amorphous In-Zn oxide (In:Zn = 1:1), In atom (neighbours O at 2.06, 2.07, 2.16, 2.23 and 2.31 Å; nearest metal Zn at 3.20 Å; 3.67 Å from the defect) at an O vacancy (charge +2; the missing O was bonded to 2 In and 2 Zn; nearest metals Zn at 2.1 Å, Zn at 2.2 Å, In at 2.3 Å, In at 2.8 Å and In at 3.3 Å) | HSE06 ΔSCF on r²SCAN geometries (remark: not checked against measurements; a learned potential made the glass; without the cell's charged background, about 0.2 eV higher per unit of positive charge) | core-level In 3d binding-energy shift (relative to its element's mean in the defect-free film): 0.66 eV